Simulation summary

formula & space group & case & theory & remark & result \\
\hline
ZrB$_2$ & #191 & migration of the molybdenum interstitial & RPBE on r²SCAN geometries & not checked against measurements; may not be converged with the cell's size & solution energy at the highest saddle point, relative to bulk Mo 13.39 eV \\
Ti & #194 & migration of the silver interstitial & r2SCAN meta-GGA & not checked against measurements & solution energy at the highest saddle point, relative to bulk Ag 3.40 eV; relative energy of the true interstitial configuration, referenced to the most stable configuration with the atom on a host site 0.43 eV \\
Nb & #229 & migration of the ruthenium interstitial & r2SCAN meta-GGA & not checked against measurements & solution energy at the highest saddle point, relative to bulk Ru 2.39 eV \\
WSi2 & I4/mmm & Ti migration by the interstitial mechanism & RPBE on r²SCAN geometries & not checked against measurements; may not be converged with the cell's size & solution energy at the highest saddle point, relative to bulk Ti 7.36 eV \\
MoSi2 & I4/mmm & Au migration by the interstitial mechanism & optB86b-vdW on r²SCAN geometries & not checked against measurements; may not be converged with the cell's size & solution energy at the highest saddle point, relative to bulk Au 6.91 eV \\
Zr & #194 & migration of the silicon interstitial & PBEsol on r²SCAN geometries & not checked against measurements & solution energy at the highest saddle point, relative to bulk Si 0.63 eV \\